First-principles data

1. Na₂ZnCo₂O₅ (C2/m), compare: mixture: PBEsol PBEsol equilibrium volume 9.37 Å³/atom, E_f (PBEsol) -1.350 eV atom⁻¹
2. chalcopyrite LiGaTe₂: r2SCAN volume 30.1 Å³/atom
3. MnCo₂ (Fd-3m): PBE volumetric mass density 7.82 g/cc, decomposition energy ΔE_d (compound minus competing phases) 100 meV atom⁻¹, cohesive energy 4.56 eV atom⁻¹, D(E_F) 1.15 per eV per atom
4. Mg(BF₄)₂ (P-3m1): r2SCAN+rVV10 computed minimum vertical gap of the isolated monolayer minus its band gap 0.00 eV, depth of the highest occupied state below the vacuum level in an isolated layer 10.32 eV, work function difference ΔΦ between the two faces of a free-standing layer 0.00 eV, computed E_g(monolayer) − E_g(bulk) 0.27 eV, 2D magnetization M_2D of a freestanding layer 0 μB per nm²